{"formula": "HfS3", "sg": "P2_1/m", "case": "P_S center, 2e (0.03, 0.25, 0.83)", "xc": "r²SCAN+rVV10 with HSE06 band edges", "unpaired electrons (charge +3)": 0.00, "unpaired electrons (charge +2)": 1, "unpaired electrons (charge +1)": 0.00, "unpaired electrons (charge 0)": 1, "unpaired electrons (charge -1)": 0.00}
{"formula": "alpha-Si3N4", "case": "Al_i center", "xc": "r²SCAN with HSE06 band edges", "unpaired electrons (charge -3)": 0.00}
{"formula": "KNa2BO3", "sg": "Pmmn", "case": "Mg_Na center", "xc": "r²SCAN with HSE06 band edges", "remark": "further charges may be stable", "unpaired electrons (charge +1)": 0.00, "unpaired electrons (charge 0)": 1}
{"formula": "Li5La5Si4N12", "sg": "P-4b2", "case": "Mg_La center, 2d site at (0, 0.5, 0.5)", "xc": "r²SCAN with HSE06 band edges", "remark": "further charges may be stable", "unpaired electrons (charge 0)": 1, "unpaired electrons (charge -1)": 0.00}
{"formula": "TeSe5", "sg": "C2", "case": "I_Se center, on the 4c site with fractional coordinates (0.11, 0.61, 0.34)", "xc": "r²SCAN+rVV10 with HSE06 band edges", "unpaired electrons (charge +1)": 0.00, "unpaired electrons (charge 0)": 1, "unpaired electrons (charge -1)": 0.00, "unpaired electrons (charge -3)": 0.00}
{"formula": "TaI2Cl2", "sg": "Immm", "case": "V_I center, Wyckoff 4j, x = 0.5, y = 0, z = 0.19", "xc": "r²SCAN+rVV10 with HSE06 band edges", "remark": "further charges may be stable", "unpaired electrons (charge +1)": 0.00, "unpaired electrons (charge 0)": 1}
{"formula": "Sr2InTaO6", "sg": "I4/m", "case": "Ti on Ta's site", "xc": "r²SCAN with HSE06 band edges", "remark": "further charges may be stable; The perfect crystal gains by a distortion that a defect or a carrier set off in another calculation, so it is probably unstable at 0 K, and these numbers are for the undistorted form", "unpaired electrons (charge +1)": 0.00, "unpaired electrons (charge 0)": 1, "unpaired electrons (charge -1)": 0.00, "unpaired electrons (charge -2)": 1}
{"formula": "yavapaiite-type BaGe(PO4)2", "case": "K_Ba center", "xc": "r²SCAN with HSE06 band edges", "remark": "further charges may be stable", "unpaired electrons (charge 0)": 1, "unpaired electrons (charge -1)": 0.00}
{"formula": "scheelite-type SrZnF4", "case": "Y_Sr center", "xc": "r²SCAN with HSE06 band edges", "unpaired electrons (charge +1)": 0.00, "unpaired electrons (charge 0)": 1, "unpaired electrons (charge -1)": 0.00}
{"formula": "diamond cubic Si", "case": "Ba_Si center", "xc": "r²SCAN with HSE06 band edges", "unpaired electrons (charge +1)": 1, "unpaired electrons (charge 0)": 0.00, "unpaired electrons (charge -1)": 1}
{"formula": "ZrF4", "sg": "P2_1/c", "case": "Cl_F center, 4e (0.14, 0.66, 0.52)", "xc": "r²SCAN with HSE06 band edges", "remark": "further charges may be stable", "unpaired electrons (charge +4)": 0.00, "unpaired electrons (charge +2)": 0.00, "unpaired electrons (charge +1)": 1, "unpaired electrons (charge 0)": 0.00}
{"formula": "petedunnite (CaZnSi2O6)", "case": "N_O center, 8f site, fractional coordinates 0.15, 0.02, 0.01", "xc": "r²SCAN with HSE06 band edges", "unpaired electrons (charge +1)": 0.00, "unpaired electrons (charge 0)": 1, "unpaired electrons (charge -1)": 0.00}
{"formula": "Na2BeSiO4", "sg": "P21/c", "case": "F on O's site, site 4e at 0.06 0.24 0.38", "xc": "r²SCAN with HSE06 band edges", "unpaired electrons (charge +1)": 0.00, "unpaired electrons (charge 0)": 1, "unpaired electrons (charge -1)": 0.00}
{"formula": "triclinic CaGe2O5", "case": "V_Ca center", "xc": "r²SCAN with HSE06 band edges", "unpaired electrons (charge +2)": 0.00, "unpaired electrons (charge +1)": 1, "unpaired electrons (charge 0)": 0.00, "unpaired electrons (charge -1)": 1, "unpaired electrons (charge -2)": 0.00}
{"formula": "Na2BeB2O5", "sg": "C2/c", "case": "Al on Be's site", "xc": "r²SCAN with HSE06 band edges", "unpaired electrons (charge +1)": 0.00, "unpaired electrons (charge 0)": 1, "unpaired electrons (charge -1)": 0.00}
{"formula": "Na2HfSi2O7", "sg": "P-1", "case": "V_Na center, atomic position 2i: 0.24, 0.39, 0.11", "xc": "r²SCAN with HSE06 band edges", "remark": "further charges may be stable", "unpaired electrons (charge 0)": 1, "unpaired electrons (charge -1)": 0.00}
{"formula": "perovskite YGaO3", "sg": "Pnma", "case": "interstitial Ga", "xc": "r²SCAN with HSE06 band edges", "remark": "further charges may be stable", "unpaired electrons (charge +3)": 0.00, "unpaired electrons (charge +2)": 1, "unpaired electrons (charge +1)": 0.00}
{"formula": "Sc2(SeO3)3", "sg": "P6_3/m", "case": "O_i center", "xc": "r²SCAN with HSE06 band edges", "unpaired electrons (charge +2)": 2, "unpaired electrons (charge 0)": 0.00, "unpaired electrons (charge -2)": 0.00}
{"formula": "Sn5(BF4)F9", "sg": "P21/c", "case": "Be on B's site", "xc": "r²SCAN+rVV10 with HSE06 band edges", "unpaired electrons (charge +1)": 0.00, "unpaired electrons (charge 0)": 1, "unpaired electrons (charge -1)": 0.00}
{"formula": "MgZn3Se4", "sg": "I-42m", "case": "N_Se center", "xc": "r²SCAN with HSE06 band edges", "remark": "further charges may be stable", "unpaired electrons (charge 0)": 1, "unpaired electrons (charge -1)": 0.00}
{"formula": "Zr2ON2", "sg": "P1", "case": "N_i center", "xc": "r²SCAN with HSE06 band edges", "remark": "further charges may be stable", "unpaired electrons (charge +3)": 0.00, "unpaired electrons (charge +2)": 1, "unpaired electrons (charge +1)": 0.00, "unpaired electrons (charge 0)": 1, "unpaired electrons (charge -1)": 0.00, "unpaired electrons (charge -3)": 0.00}
{"formula": "MgZnS2", "sg": "P-4m2", "case": "S_Zn center", "xc": "r²SCAN with HSE06 band edges", "unpaired electrons (charge +2)": 0.00, "unpaired electrons (charge +1)": 1, "unpaired electrons (charge 0)": 0.00, "unpaired electrons (charge -1)": 1, "unpaired electrons (charge -2)": 0.00}
{"formula": "RhTe6I3", "sg": "R-3c", "case": "V_Te center", "xc": "r²SCAN+rVV10 with HSE06 band edges", "remark": "further charges may be stable", "unpaired electrons (charge +2)": 0.00, "unpaired electrons (charge +1)": 1, "unpaired electrons (charge 0)": 0.00, "unpaired electrons (charge -2)": 0.00}
{"formula": "SnS2", "sg": "R-3m", "case": "V_Sn center, on the 6c site with fractional coordinates (0, 0, 0.44)", "xc": "r²SCAN+rVV10 with HSE06 band edges", "unpaired electrons (charge +4)": 0.00, "unpaired electrons (charge +2)": 0.00, "unpaired electrons (charge +1)": 1, "unpaired electrons (charge 0)": 0.00, "unpaired electrons (charge -4)": 0.00}
{"formula": "KTaP2O6(P2O7)", "sg": "P2_12_12_1", "case": "H_i center", "xc": "r²SCAN with HSE06 band edges", "unpaired electrons (charge +1)": 0.00, "unpaired electrons (charge 0)": 1, "unpaired electrons (charge -1)": 0.00}
{"formula": "LiSi2N3", "sg": "Cmc2_1", "case": "V_N center, crystallographic site 4a located at 0, 0.23, 0.57", "xc": "r²SCAN with HSE06 band edges", "remark": "further charges may be stable", "unpaired electrons (charge +3)": 0.00, "unpaired electrons (charge +1)": 0.00, "unpaired electrons (charge 0)": 1, "unpaired electrons (charge -1)": 0.00, "unpaired electrons (charge -2)": 1, "unpaired electrons (charge -3)": 0.00}
{"formula": "ScSbSe3", "sg": "R3m", "case": "Sb_i center", "xc": "r²SCAN+rVV10 with HSE06 band edges", "remark": "further charges may be stable", "unpaired electrons (charge +3)": 0.00, "unpaired electrons (charge -1)": 0.00, "unpaired electrons (charge -2)": 1}
{"formula": "cubic Sc2O3", "sg": "Ia-3", "case": "V_Sc center, crystallographic site 8a located at 0, 0, 0", "xc": "r²SCAN with HSE06 band edges", "unpaired electrons (charge -2)": 1, "unpaired electrons (charge -3)": 0.00}
{"formula": "CdZn4S5", "sg": "P3m1", "case": "Li_Zn center, on the 1b lattice site, (x, y, z) = (1/3, 2/3, 0.1)", "xc": "r²SCAN with HSE06 band edges", "remark": "further charges may be stable", "unpaired electrons (charge 0)": 1, "unpaired electrons (charge -1)": 0.00}
{"formula": "KTP-type KGeO(PO4)", "case": "Ba_K center, crystallographic site 4a located at 0.11, 0.19, 0", "xc": "r²SCAN with HSE06 band edges", "unpaired electrons (charge +1)": 0.00, "unpaired electrons (charge 0)": 1, "unpaired electrons (charge -1)": 0.00}
{"formula": "α-MgSO4", "case": "C_O center, 8f site, fractional coordinates 0, 0.25, 0.06", "xc": "r²SCAN with HSE06 band edges", "unpaired electrons (charge +2)": 0.00, "unpaired electrons (charge +1)": 1, "unpaired electrons (charge 0)": 0.00, "unpaired electrons (charge -1)": 1, "unpaired electrons (charge -2)": 0.00}
{"formula": "ZnGaON", "sg": "Pca2_1", "case": "V_Ga center", "xc": "r²SCAN with HSE06 band edges", "remark": "further charges may be stable", "unpaired electrons (charge +3)": 0.00, "unpaired electrons (charge +1)": 0.00, "unpaired electrons (charge -1)": 2, "unpaired electrons (charge -2)": 1}